We ran DFT-r2SCAN on a Zn atom (bonded to 4 O; 3.20 Å from the defect) at an O vacancy with one H 3.0 Å away (charge -1; as H on metal; the missing O was bonded to 1 In and 2 Zn; the metals nearest to the vacant site are In at 1.5 Å, Zn at 1.7 Å, Zn at 2.6 Å, Ga at 3.1 Å and Zn at 3.1 Å) in amorphous indium gallium zinc oxide with an atomic ratio of In:Ga:Zn = 1:1:4 (remark: not checked against measurements; a learned potential made the glass; metals trap two of the electrons, and in HSE06 such forms are almost never as stable as charge +1; without the cell's charged background, about 0.2 eV higher per unit of positive charge; with the core hole its sign may differ) and found that its ΔE_B(Zn 1s, initial state) with respect to the pristine-film Zn average is 0.62 eV and its initial-state Zn 1s core-level binding energy shift relative to the same atom in the defect-free structure is -0.05 eV.

We ran DFT-r2SCAN on a Zn atom (bonded to 4 O; 3.92 Å from the defect) at interstitial H (charge -1; as a hydroxyl; nearest metals Ga at 2.3 Å, Ga at 2.5 Å, Ga at 2.5 Å, Ga at 2.9 Å and In at 3.3 Å) in amorphous In-Ga-Zn oxide (In:Ga:Zn = 1:4:1) (remark: not checked against measurements; a learned potential made the glass; metals trap two of the electrons, and in HSE06 such forms are almost never as stable as charge +1; includes a lasting rearrangement of the glass; without the cell's charged background, about 0.2 eV higher per unit of positive charge; with the core hole its sign may differ) and found that its ΔE_B(Zn 1s, initial state) with respect to the pristine-film Zn average is -0.03 eV and its initial-state Zn 1s core-level binding energy shift relative to the same atom in the defect-free structure is -0.01 eV.

We ran DFT-r2SCAN on a Zn atom (with a share of the trapped electrons; neighbours O at 1.91 and 1.97 Å; nearest metal Ga at 2.49 Å; 1.5 Å from the defect) at an O vacancy (charge 0; the missing O was bonded to 2 In, 1 Ga and 1 Zn; nearest metals Zn at 1.5 Å, Ga at 1.6 Å, In at 2.7 Å, In at 2.7 Å and Zn at 3.2 Å) in amorphous indium gallium zinc oxide with an atomic ratio of In:Ga:Zn = 2:1:2 (remark: not checked against measurements; a learned potential made the glass; with the core hole its sign may differ) and found that its ΔE_B(Zn 1s, initial state) with respect to the pristine-film Zn average is 0.90 eV and its initial-state Zn 1s core-level binding energy shift relative to the same atom in the defect-free structure is 1.11 eV.

When a Zn atom (bonded to 4 O; 3.44 Å from the defect) at interstitial H (charge +1; as a hydroxyl; nearest metals Ga at 2.5 Å, In at 2.5 Å, Ga at 2.8 Å, Zn at 2.9 Å and In at 2.9 Å) in amorphous indium gallium zinc oxide with an atomic ratio of In:Ga:Zn = 2:1:3 is calculated with DFT-r2SCAN (remark: not checked against measurements; a learned potential made the glass; without the cell's charged background, about 0.2 eV higher per unit of positive charge; with the core hole its sign may differ), the ΔE_B(Zn 1s, initial state) with respect to the pristine-film Zn average is 0.18 eV and the initial-state Zn 1s core-level binding energy shift relative to the same atom in the defect-free structure is -0.01 eV.

We ran DFT-r2SCAN on a Zn atom (bonded to 4 O and 1 H; to 4 O without the defect; 1.90 Å from the defect) at an O vacancy with one H 2.7 Å away (charge -1; as H on metal; the missing O was bonded to 1 In and 3 Zn; the metals nearest to the vacant site are In at 1.4 Å, Zn at 2.2 Å, Zn at 2.4 Å, Zn at 3.0 Å and In at 3.2 Å) in glassy InGaZnO₄ (remark: not checked against measurements; a learned potential made the glass; metals trap two of the electrons, and in HSE06 such forms are almost never as stable as charge +1; includes a lasting rearrangement of the glass; without the cell's charged background, about 0.2 eV higher per unit of positive charge; with the core hole its sign may differ) and found that its ΔE_B(Zn 1s, initial state) with respect to the pristine-film Zn average is -0.12 eV and its initial-state Zn 1s core-level binding energy shift relative to the same atom in the defect-free structure is -0.16 eV.

We ran DFT-r2SCAN on a Zn atom (bonded to 4 O; 2.92 Å from the defect) at interstitial H (charge -1; as a hydroxyl; nearest metals Zn at 2.4 Å, Zn at 2.5 Å, Zn at 2.5 Å, Ga at 2.5 Å and Zn at 2.9 Å) in amorphous indium gallium zinc oxide with an atomic ratio of In:Ga:Zn = 1:1:2 (remark: not checked against measurements; a learned potential made the glass; it may ionize in a larger cell; metals trap two of the electrons, and in HSE06 such forms are almost never as stable as charge +1; without the cell's charged background, about 0.2 eV higher per unit of positive charge; with the core hole its sign may differ) and found that its ΔE_B(Zn 1s, initial state) with respect to the pristine-film Zn average is 0.26 eV and its initial-state Zn 1s core-level binding energy shift relative to the same atom in the defect-free structure is 0.22 eV.

When a Zn atom (neighbours O at 1.97, 1.97, 1.98 and 2.01 Å; nearest metal Zn at 2.84 Å; 2.41 Å from the defect) at interstitial H (charge +1; as a hydroxyl; nearest metals Zn at 2.4 Å, In at 2.5 Å, In at 2.6 Å, In at 2.7 Å and In at 3.0 Å) in amorphous indium gallium zinc oxide with an atomic ratio of In:Ga:Zn = 5:1:6 is calculated with DFT-r2SCAN (remark: not checked against measurements; a learned potential made the glass; the structure isn't a minimum in HSE06; without the cell's charged background, about 0.2 eV higher per unit of positive charge; with the core hole its sign may differ), the ΔE_B(Zn 1s, initial state) with respect to the pristine-film Zn average is 0.13 eV and the initial-state Zn 1s core-level binding energy shift relative to the same atom in the defect-free structure is 0.37 eV.

We ran DFT-r2SCAN on a Zn atom (bonded to 4 O; 3.75 Å from the defect) at interstitial H (charge -1; as a hydroxyl; nearest metals In at 2.3 Å, Zn at 2.3 Å, Zn at 2.6 Å, In at 2.7 Å and In at 2.8 Å) in amorphous indium gallium zinc oxide with an atomic ratio of In:Ga:Zn = 3:1:1 (remark: not checked against measurements; a learned potential made the glass; it may ionize in a larger cell; metals trap two of the electrons, and in HSE06 such forms are almost never as stable as charge +1; without the cell's charged background, about 0.2 eV higher per unit of positive charge; with the core hole its sign may differ) and found that its ΔE_B(Zn 1s, initial state) with respect to the pristine-film Zn average is -0.08 eV and its initial-state Zn 1s core-level binding energy shift relative to the same atom in the defect-free structure is -0.05 eV.